Relaxed structures from a DFT study of Ge on Al's site at the threading screw (c-type) dislocation in AlN (P63mc)

They can include metastable forms and reference structures, such as a clean host or a free molecule. Learned potentials proposed many of the starting structures, and made any amorphous part.

The defect in the dipole's cell (Al335GeN336, net moment 1 μB), relaxed in r2SCAN:
672
Lattice="17.0646 -18.8737 2.4891 20.2065 18.8737 -2.4891 0 0 9.9566" pbc="T T T"
N 26.645 11.679 -1.416
N 17.38 11.672 -1.332
N 15.851 14.324 -1.321
N 20.461 11.692 -1.205
N 23.554 11.692 -1.234
N 18.915 14.404 -1.101
Al 14.229 9.891 -1.023
N 22.01 14.402 -1.049
Al 26.672 9.877 -0.871
Al 15.8 7.224 -0.824
Al 17.353 9.884 -0.766
Al 15.8 12.538 -0.826
N 20.459 17.109 -0.796
Al 25.117 7.187 -0.742
Al 20.454 9.887 -0.653
Al 23.562 9.886 -0.689
Al 25.12 12.577 -0.674
Al 17.346 4.505 -0.555
Al 18.9 7.191 -0.646
Al 22.008 7.189 -0.619
Al 18.901 12.584 -0.624
Al 22.01 12.583 -0.574
Al 20.453 4.497 -0.464
Al 23.57 4.492 -0.516
Al 17.345 15.273 -0.518
Al 20.457 15.278 -0.39
Al 18.901 1.81 -0.229
Al 22.014 1.805 -0.22
N 4.916 4.509 -0.109
N 31.216 1.862 0.001
Al 23.52 -0.886 0.116
Al 1.806 0.886 0.088
Al 4.901 0.884 0.089
Al 35.967 0.885 0.136
N 7.981 4.618 0.095
Al 14.115 -0.921 0.2
Al 7.942 0.929 0.249
N 9.335 2.078 0.173
N 32.837 4.52 0.213
Al 26.569 -0.933 0.291
Al 32.783 0.925 0.269
N 9.598 7.21 0.401
Al 15.766 -3.579 0.495
Al 25.072 -3.597 0.527
Al 6.455 3.598 0.479
N 11.155 9.895 0.542
N 11.066 -4.502 0.601
N 11.159 4.508 0.587
N 29.796 -4.495 0.664
Al 11.064 1.502 0.673
N 29.711 4.494 0.689
Al 12.665 -3.528 0.825
Al 29.716 -1.499 0.761
Al 7.979 6.352 0.806
N 12.709 7.209 0.759
Al 26.599 -6.34 0.892
Al 28.076 -3.763 0.929
Al 31.321 3.528 0.902
Al 9.449 3.775 0.881
N 28.189 7.187 0.885
N 14.258 9.904 0.878
N 12.872 1.965 1.038
N 26.634 9.874 1.029
N 7.979 -4.487 1.057
N 31.529 -1.958 1.131
N 26.623 4.48 1.133
N 14.281 4.557 1.097
N 15.816 7.214 1.077
N 17.362 9.903 1.134
N 15.806 12.605 1.069
Al 11.131 -6.286 1.18
N 9.563 -1.736 1.223
Al 11.118 6.308 1.166
N 25.084 7.184 1.154
N 20.451 9.896 1.248
N 23.543 9.894 1.212
N 25.092 12.594 1.228
Al 9.573 -8.992 1.322
Al 29.74 -6.291 1.269
N 4.903 -4.477 1.347
N 28.192 1.728 1.304
N 17.344 4.476 1.345
Al 29.782 6.275 1.286
N 18.901 7.185 1.254
N 21.994 7.184 1.283
Al 12.672 9.002 1.317
N 18.906 12.609 1.275
N 21.999 12.602 1.326
N 20.441 4.474 1.438
N 23.541 4.475 1.387
N 17.349 15.315 1.373
Al 9.565 -3.618 1.512
N 6.431 -1.775 1.528
Al 28.223 8.977 1.47
Al 14.219 11.694 1.472
N 20.45 15.305 1.508
Al 8.017 -6.302 1.553
Al 31.339 -3.681 1.636
N 34.424 -1.746 1.63
N 15.767 1.75 1.581
N 25.06 1.773 1.573
Al 28.21 3.615 1.598
Al 12.703 3.685 1.558
Al 14.235 6.348 1.575
Al 26.663 6.294 1.644
Al 15.786 9.01 1.621
N 3.354 -1.77 1.668
N 18.876 1.77 1.672
N 21.98 1.771 1.682
Al 25.106 8.981 1.721
Al 26.653 11.649 1.667
Al 17.338 11.693 1.747
Al 15.763 14.393 1.733
Al 17.333 6.299 1.814
Al 18.893 8.991 1.8
Al 22 8.989 1.836
Al 23.555 11.682 1.843
Al 6.47 -3.61 1.916
Al 15.77 3.609 1.915
Al 20.444 6.293 1.914
Al 23.553 6.293 1.865
Al 20.446 11.688 1.871
N 17.298 -0.929 1.992
N 20.418 -0.923 1.984
N 23.52 -0.93 2.02
N 1.801 0.926 1.989
N 4.903 0.931 1.995
N 35.955 0.934 2.031
Al 25.105 3.607 1.969
Al 18.882 14.387 1.974
Al 22.001 14.379 2.027
Al 3.36 -3.6 2.076
N 14.091 -0.975 2.12
N 7.947 0.942 2.114
Al 18.881 3.602 2.077
Al 21.992 3.601 2.093
Al 7.884 -0.885 2.223
N 26.566 -0.943 2.155
Al 32.801 -0.943 2.248
Al 10.671 -0.715 2.204
Al 14.134 0.948 2.188
N 32.756 0.976 2.186
N 18.871 -14.373 2.33
N 18.868 -3.61 2.261
N 21.981 -3.613 2.28
Al 4.896 -0.91 2.336
Al 29.301 0.701 2.283
Al 17.313 0.911 2.337
Al 26.511 0.884 2.278
Al 20.439 17.071 2.275
N 15.749 -14.369 2.423
N 20.427 -6.294 2.44
N 15.749 -3.617 2.39
N 25.092 -3.624 2.43
Al 1.804 -0.908 2.376
Al 35.966 -0.906 2.377
Al 20.425 0.91 2.371
Al 23.518 0.91 2.363
N 10.975 1.002 2.435
N 6.474 3.623 2.385
N 17.316 -11.685 2.514
N 20.427 -11.677 2.484
N 18.873 -8.988 2.52
N 17.316 -6.298 2.492
N 23.541 -6.303 2.537
N 29.609 -1.019 2.53
N 23.523 -11.645 2.604
N 15.766 -8.999 2.633
N 21.979 -8.977 2.553
N 14.203 -11.672 2.693
N 25.098 -8.995 2.734
N 14.206 -6.338 2.692
N 12.635 -3.681 2.73
Al 15.738 -1.767 2.729
Al 18.864 -1.78 2.666
Al 21.969 -1.783 2.685
Al 3.355 1.784 2.673
N 9.553 3.7 2.74
N 8.025 6.33 2.706
N 26.642 -6.327 2.79
N 28.172 -3.71 2.785
Al 25.048 -1.788 2.81
Al 6.436 1.787 2.774
Al 34.397 1.772 2.783
N 31.288 3.68 2.806
Al 17.32 -15.292 2.874
Al 20.423 -15.293 2.854
N 12.641 -8.992 2.887
Al 20.424 -4.477 2.915
Al 14.215 -15.289 3.042
Al 18.877 -12.595 3.032
N 11.076 -11.679 2.998
Al 17.325 -4.478 2.968
Al 23.524 -4.485 3.002
Al 9.493 1.855 3.044
Al 4.909 4.487 2.966
Al 15.776 -12.593 3.135
Al 21.971 -12.585 3.079
Al 17.333 -9.897 3.145
Al 20.426 -9.886 3.108
Al 18.879 -7.183 3.071
Al 21.972 -7.177 3.099
N 11.083 -6.303 3.081
Al 28.091 -1.866 3.085
N 11.159 6.283 3.067
Al 23.513 -9.869 3.223
N 9.533 -8.991 3.22
Al 15.789 -7.203 3.194
N 29.777 -6.274 3.17
Al 14.24 -4.538 3.177
Al 7.977 4.527 3.226
N 29.736 6.296 3.188
N 12.71 8.98 3.217
Al 14.231 -9.888 3.326
Al 25.065 -7.198 3.28
Al 26.597 -4.522 3.288
Al 12.724 -1.958 3.317
Al 32.893 4.535 3.253
Al 12.674 -12.581 3.38
N 9.423 -3.724 3.381
Al 31.378 1.953 3.378
N 28.192 8.986 3.37
N 14.262 11.685 3.37
Al 26.632 -9.873 3.474
Al 12.678 -7.202 3.478
N 7.956 -6.331 3.454
N 31.293 -3.528 3.531
N 12.67 3.528 3.456
N 28.072 3.715 3.466
N 14.25 6.278 3.469
N 26.609 6.326 3.545
Al 9.566 7.198 3.472
N 15.808 8.984 3.519
Al 11.122 -9.897 3.625
Al 28.183 -7.183 3.583
N 25.081 8.993 3.621
Al 11.124 9.896 3.623
N 17.366 11.687 3.643
N 26.635 11.668 3.568
N 15.831 14.397 3.617
Al 11.1 -4.514 3.667
Al 11.074 4.502 3.685
N 17.348 6.273 3.712
N 18.905 8.98 3.699
N 21.997 8.985 3.737
N 23.549 11.698 3.744
Al 9.566 -7.21 3.839
Al 29.691 -4.488 3.764
N 6.428 -3.577 3.826
N 10.962 -1.371 3.8
N 15.786 3.566 3.806
Al 29.75 4.505 3.757
N 20.444 6.275 3.814
N 23.534 6.278 3.767
Al 12.663 7.197 3.849
N 20.455 11.694 3.772
N 29.612 1.365 3.869
N 25.07 3.577 3.879
N 18.908 14.404 3.878
N 22.01 14.405 3.929
N 3.34 -3.572 3.975
N 18.884 3.575 3.975
N 21.98 3.574 3.992
Al 28.217 7.199 3.955
Al 14.225 9.892 3.956
N 7.903 -0.867 4.071
N 14.125 0.868 4.103
N 26.537 0.868 4.126
Al 26.663 9.874 4.111
Al 15.788 12.582 4.128
Al 7.967 -4.595 4.173
Al 9.286 -2.055 4.205
N 4.88 -0.876 4.235
N 32.761 -0.871 4.159
N 17.306 0.878 4.23
Al 14.198 4.492 4.15
Al 26.61 4.586 4.247
Al 15.776 7.196 4.153
Al 25.091 7.215 4.238
Al 17.339 9.887 4.208
N 20.468 17.108 4.176
Al 31.082 -1.751 4.275
N 1.792 -0.878 4.275
N 35.946 -0.874 4.27
N 20.421 0.881 4.27
N 23.51 0.877 4.263
Al 12.459 1.769 4.26
Al 27.929 2.04 4.282
Al 18.885 7.19 4.329
Al 20.446 9.889 4.325
Al 23.552 9.896 4.29
Al 25.118 12.581 4.305
Al 4.901 -4.504 4.425
Al 17.313 4.497 4.42
Al 21.994 7.194 4.361
Al 18.896 12.585 4.353
Al 22.006 12.587 4.405
Al 20.432 4.498 4.514
Al 23.537 4.502 4.465
Al 17.345 15.277 4.46
N 15.803 -1.823 4.624
N 18.889 -1.81 4.565
N 21.997 -1.811 4.585
N 3.382 1.811 4.574
Al 15.706 1.805 4.6
Al 20.458 15.278 4.585
Al 6.432 -1.808 4.665
N 25.12 -1.815 4.708
Al 34.345 -1.797 4.657
N 6.519 1.81 4.675
Al 18.859 1.809 4.742
Al 25.059 1.808 4.708
N 34.456 1.829 4.677
N 17.315 -15.258 4.774
N 20.428 -15.261 4.754
N 20.439 -4.498 4.815
Al 3.345 -1.807 4.752
Al 21.972 1.809 4.766
N 14.197 -15.252 4.937
N 18.878 -12.576 4.932
N 17.33 -4.506 4.867
N 23.56 -4.503 4.905
N 28.254 -1.895 4.921
N 9.7 1.859 4.902
N 4.941 4.5 4.869
N 15.763 -12.572 5.034
N 21.987 -12.569 4.98
N 17.329 -9.895 5.044
N 20.435 -9.882 5.009
N 18.883 -7.193 4.972
N 21.993 -7.186 5
N 23.542 -9.873 5.122
N 15.787 -7.226 5.093
N 14.265 -4.614 5.073
Al 17.345 -0.881 5.065
Al 20.438 -0.883 5.062
Al 23.545 -0.883 5.105
Al 1.824 0.886 5.066
Al 4.937 0.882 5.078
Al 36 0.887 5.102
N 8.059 4.518 5.117
N 32.913 4.618 5.149
Al 17.315 -17.088 5.178
N 14.211 -9.876 5.225
N 25.107 -7.202 5.178
N 26.678 -4.523 5.181
N 12.911 -2.074 5.151
Al 14.304 -0.925 5.226
Al 26.723 -0.933 5.226
Al 8.13 0.924 5.179
N 31.565 2.076 5.21
N 12.652 -12.537 5.271
Al 18.887 -3.577 5.34
Al 32.961 0.933 5.291
Al 18.876 -14.393 5.408
N 26.669 -9.883 5.373
N 12.648 -7.206 5.381
Al 21.99 -3.579 5.357
N 9.611 7.199 5.37
Al 15.774 -14.393 5.502
N 11.091 -9.889 5.526
N 28.236 -7.196 5.482
Al 20.433 -6.276 5.519
Al 15.791 -3.594 5.456
Al 25.095 -3.582 5.519
Al 6.48 3.581 5.474
N 11.158 9.889 5.523
Al 17.334 -11.695 5.591
Al 20.427 -11.686 5.562
Al 18.883 -8.985 5.597
Al 21.976 -8.974 5.634
Al 17.34 -6.285 5.567
Al 23.535 -6.279 5.619
N 11.088 -4.504 5.566
N 11.179 4.504 5.578
Al 23.514 -11.668 5.692
Al 15.796 -9.002 5.712
N 9.537 -7.202 5.74
N 29.803 -4.489 5.662
Al 11.182 -1.498 5.651
Al 29.846 1.49 5.714
N 29.735 4.497 5.657
N 12.706 7.195 5.745
Al 14.236 -11.674 5.766
Al 25.08 -8.985 5.814
Al 14.267 -6.348 5.785
Al 9.581 3.531 5.803
Al 8.02 6.297 5.777
Al 26.636 -6.293 5.863
Al 12.798 -3.771 5.86
Al 28.191 -3.524 5.874
Al 31.451 3.765 5.936
N 28.189 7.203 5.857
N 14.261 9.887 5.855
Al 12.678 -8.996 5.965
N 9.374 -1.961 6.017
N 14.268 4.489 6.033
N 15.81 7.191 6.049
N 26.645 9.897 6.011
N 15.844 12.551 6.029
Al 11.125 -11.682 6.083
Al 11.129 -6.303 6.146
N 7.966 -4.552 6.077
N 28.031 1.939 6.096
N 25.081 7.207 6.139
N 17.369 9.879 6.107
N 12.683 1.739 6.199
N 26.613 4.544 6.152
Al 11.115 6.288 6.156
N 18.903 7.179 6.231
N 20.455 9.893 6.226
N 23.545 9.903 6.191
N 25.105 12.606 6.204
Al 9.574 -8.994 6.297
Al 29.735 -6.273 6.258
N 4.901 -4.471 6.325
N 31.346 -1.704 6.269
N 17.344 4.478 6.323
Al 29.78 6.296 6.254
N 21.996 7.184 6.262
Al 12.674 8.991 6.295
N 18.918 12.598 6.255
N 22.008 12.604 6.305
N 20.446 4.473 6.416
N 23.542 4.473 6.365
Al 28.229 8.992 6.449
Al 14.237 11.675 6.439
N 17.385 15.303 6.37
Al 9.544 -3.68 6.538
N 15.815 1.778 6.504
Al 12.681 3.621 6.488
Al 14.23 6.303 6.529
N 20.474 15.304 6.484
Al 8.011 -6.342 6.555
Al 31.311 -3.61 6.559
N 34.441 -1.76 6.561
N 6.479 -1.746 6.561
N 18.894 1.772 6.644
N 25.106 1.751 6.604
Al 28.19 3.665 6.614
Al 26.66 6.335 6.644
Al 15.787 8.991 6.593
Al 26.677 11.684 6.645
N 3.369 -1.766 6.653
N 21.997 1.768 6.667
Al 25.111 9.001 6.703
Al 17.361 11.658 6.724
Al 15.845 14.291 6.731
Al 17.335 6.297 6.791
Al 23.557 6.294 6.843
Al 18.9 8.981 6.778
Al 22.006 8.989 6.815
Al 20.459 11.683 6.85
Al 23.567 11.69 6.821
Al 6.476 -3.604 6.896
Al 15.777 3.612 6.893
Al 25.112 3.604 6.949
Al 20.448 6.291 6.893
N 17.342 -0.928 6.97
N 20.442 -0.923 6.962
N 23.551 -0.932 7
N 1.828 0.927 6.966
N 4.947 0.932 6.973
N 36 0.936 7.006
Al 18.916 14.375 6.955
Al 22.021 14.379 7.006
N 17.335 -17.059 7.076
Al 3.364 -3.598 7.058
N 26.712 -0.97 7.14
N 14.299 -0.939 7.091
N 8.154 0.978 7.099
Al 18.888 3.603 7.051
Al 22 3.599 7.074
N 18.883 -3.61 7.241
Al 8.113 -0.944 7.168
Ge 29.982 -0.794 7.159
Al 11.575 0.719 7.181
Al 14.362 0.889 7.2
Al 26.729 0.934 7.218
N 32.966 0.957 7.154
N 18.885 -14.374 7.308
N 21.994 -3.614 7.257
Al 4.933 -0.908 7.318
Al 32.977 -0.866 7.269
Al 35.991 -0.904 7.346
Al 17.351 0.913 7.312
Al 20.444 0.91 7.349
Al 23.557 0.907 7.345
Al 20.484 17.069 7.259
N 15.773 -14.362 7.401
N 20.435 -6.297 7.419
N 15.773 -3.619 7.362
N 25.111 -3.621 7.415
N 11.272 -0.997 7.413
Al 1.819 -0.907 7.353
N 6.496 3.62 7.369
N 17.328 -11.681 7.492
N 20.439 -11.682 7.463
N 18.881 -8.989 7.498
N 21.99 -8.986 7.533
N 17.327 -6.3 7.468
N 23.549 -6.302 7.518
N 29.979 0.988 7.477
N 23.548 -11.675 7.588
N 15.776 -8.989 7.612
Al 18.89 -1.781 7.649
Al 3.382 1.784 7.648
N 14.226 -11.641 7.666
N 25.105 -9 7.711
N 14.223 -6.324 7.685
N 12.693 -3.696 7.719
Al 21.991 -1.783 7.661
Al 6.508 1.77 7.709
N 9.61 3.683 7.708
N 8.038 6.339 7.669
Al 20.439 -15.294 7.831
N 26.66 -6.334 7.754
N 28.232 -3.673 7.784
Al 15.81 -1.784 7.75
Al 25.106 -1.771 7.75
Al 34.476 1.793 7.803
N 31.346 3.688 7.795
Al 17.336 -15.291 7.853
N 12.646 -8.981 7.865
Al 17.338 -4.483 7.943
Al 20.435 -4.48 7.893
Al 4.92 4.48 7.948
Al 14.239 -15.275 8.004
Al 18.885 -12.595 8.011
N 11.089 -11.665 7.986
Al 18.886 -7.185 8.05
N 11.088 -6.277 8.047
Al 23.536 -4.481 7.983
Al 12.753 -1.85 8.022
Al 15.787 -12.584 8.109
Al 21.983 -12.594 8.06
Al 17.339 -9.893 8.124
Al 20.432 -9.889 8.086
Al 21.98 -7.181 8.077
Al 31.445 1.842 8.105
N 11.163 6.304 8.058
Al 23.526 -9.886 8.199
N 9.538 -8.971 8.199
Al 15.8 -7.197 8.181
Al 25.077 -7.2 8.249
N 29.785 -6.292 8.159
Al 14.269 -4.522 8.204
Al 26.625 -4.529 8.222
Al 8.005 4.54 8.155
N 29.741 6.272 8.154
N 12.712 8.989 8.194
Al 14.241 -9.869 8.307
Al 28.157 -1.928 8.318
Al 9.521 1.961 8.296
Al 32.922 4.523 8.279
N 28.197 8.975 8.349
N 14.268 11.678 8.341
Al 12.713 -12.527 8.366
Al 26.636 -9.885 8.45
N 31.452 -3.698 8.431
N 9.576 -3.523 8.436
N 12.823 3.727 8.358
N 14.29 6.332 8.43
Al 12.682 -7.19 8.452
N 7.997 -6.272 8.45
N 28.222 3.516 8.514
N 26.65 6.271 8.539
Al 9.567 7.201 8.455
N 15.821 8.998 8.495
Al 11.125 -9.881 8.606
Al 28.188 -7.189 8.566
Al 11.146 4.516 8.644
N 25.096 8.979 8.601
Al 11.122 9.89 8.6
Al 11.172 -4.497 8.664
Al 29.777 -4.499 8.723
N 17.362 6.28 8.694
N 23.55 6.269 8.742
N 18.915 8.976 8.679
N 22.004 8.981 8.715
Al 9.584 -7.19 8.83
N 6.461 -3.561 8.787
N 11.284 1.375 8.778
N 15.818 3.579 8.803
N 25.104 3.562 8.841
Al 29.822 4.485 8.751
N 20.456 6.273 8.793
Al 12.68 7.21 8.815
N 29.983 -1.31 8.9
Al 28.235 7.183 8.944
N 3.363 -3.571 8.956
N 14.343 0.87 9.048
N 18.908 3.575 8.951
N 22.004 3.572 8.973
Al 8.049 -4.487 9.131
N 8.122 -0.864 9.083
N 33.002 -0.851 9.119
N 26.752 0.861 9.137
Al 14.28 4.597 9.149
Al 9.787 -1.764 9.24
N 4.94 -0.874 9.211
N 36.015 -0.87 9.245
N 17.366 0.879 9.211
N 20.454 0.881 9.248
N 23.57 0.874 9.239
Al 12.96 2.058 9.182
Al 26.69 4.484 9.206
Al 31.627 -2.033 9.273
N 1.827 -0.877 9.252
Al 28.387 1.774 9.335
Al 4.934 -4.492 9.401
N 18.863 -1.808 9.549
N 3.356 1.813 9.547
Al 6.54 -1.801 9.58
N 21.976 -1.812 9.56
N 25.066 -1.829 9.648
N 6.442 1.827 9.604
Al 15.814 1.811 9.641
Al 25.164 1.799 9.627
N 20.441 -15.26 9.731
Al 3.388 -1.805 9.723
N 15.726 -1.807 9.652
Al 34.471 -1.801 9.691
N 34.385 1.818 9.706
N 17.329 -15.257 9.753
N 17.305 -4.497 9.846
N 20.425 -4.497 9.794
N 14.221 -15.245 9.909
N 18.88 -12.574 9.911
N 23.537 -4.509 9.883
N 12.545 -1.856 9.88
N 15.768 -12.565 10.01
N 21.991 -12.575 9.96
N 17.322 -9.884 10.024
N 20.431 -9.883 9.987
N 18.872 -7.189 9.951
N 21.983 -7.19 9.977
Al 20.423 -0.883 10.04
N 23.536 -9.88 10.096
N 15.763 -7.196 10.078
N 25.085 -7.227 10.149
N 26.605 -4.61 10.116
N 14.186 -4.515 10.095
Al 17.309 -0.879 10.054
Al 17.343 -17.087 10.159
N 14.208 -9.871 10.206
N 27.987 -2.057 10.171
N 12.666 -12.546 10.265
Al 18.871 -3.576 10.318
Al 21.975 -3.58 10.336
Al 18.886 -14.391 10.386
N 26.666 -9.884 10.352
N 12.634 -7.197 10.35
Al 15.787 -14.383 10.477
Al 20.429 -11.687 10.54
N 11.09 -9.889 10.504
N 28.223 -7.2 10.469
Al 17.328 -6.277 10.55
Al 20.425 -6.275 10.497
Al 17.335 -11.688 10.57
Al 18.88 -8.981 10.576
Al 21.973 -8.977 10.609
Al 23.524 -6.286 10.593
Al 23.518 -11.672 10.661
Al 15.786 -8.984 10.692
N 9.541 -7.196 10.727
Al 14.243 -11.67 10.753
Al 25.069 -8.999 10.791
Al 14.226 -6.294 10.757
Al 12.676 -8.986 10.943
Al 11.126 -11.686 11.056
N 17.31 -17.059 12.06
